Task: estimate the DFT (r2SCAN) result for an extra Rh atom in amorphous Al3O3N (charge 0, mean over cells' lowest sites) (remark: this method missed its lab check; a learned potential made the glass).
Answer: distance from Rh to its nearest atom 2.04 Å

Q: What does DFT (r2SCAN) give for Rh interstitial in a-Zr₂Al₂O₇ (charge +1, mean over cells' lowest sites) (remark: this method missed its lab check; a learned potential made the glass)?
A: The distance from Rh to its nearest atom is 2.03 Å.

Task: estimate the DFT (r2SCAN) result for an extra Rh atom in organosilicate glass (SiCOH) with one methyl group to three Si (charge -1, mean over cells' lowest sites) (remark: this method missed its lab check; the glass is a bond-switching model).
Answer: distance from Rh to its nearest atom 1.93 Å

Task: estimate the DFT (r2SCAN) result for an extra Rh atom in amorphous MgSiO3 (charge 0, mean over cells' lowest sites) (remark: this method missed its lab check; a learned potential made the glass).
Answer: distance from Rh to its nearest atom 2.04 Å

Q: What does DFT (r2SCAN) give for Rh interstitial in a-Al₂SiO₅ (charge +1, mean over cells' lowest sites) (remark: this method missed its lab check; a learned potential made the glass)?
A: The distance from Rh to its nearest atom is 2.17 Å.